DFT results

At the hybrid DFT (HSE06) level, the (Ge(Al)–V(Al)) defect complex in alpha-Al2O3 in R-3c, #167 (spin-3/2 center with charge +1 and roughly C3 symmetry) (remark: a state with opposed spins is lower; the ground state is unsure) shows a total spin population on the Al atoms of -0.04 electrons, a total spin population on the Ge atoms of 0.00 electrons and a total spin population on the O atoms of 3.04 electrons.